We ran TASK on interstitial H near the interface of amorphous Al2O3 on SnO(001) (0.0 Å into the SnO from interface 1, bonded to 1 O at charge +1, bonded to 1 Sn at charge -1) (remark: one site in one model; one charge is only metastable; includes a wider rearrangement of the stack; the H stays a proton, with its electrons on the stack's own atoms; its depth differs with its charge; the same calculation in HSE06 missed its lab check) and found that its defect transition level (+1/0) above EV of SnO is 1.73 eV.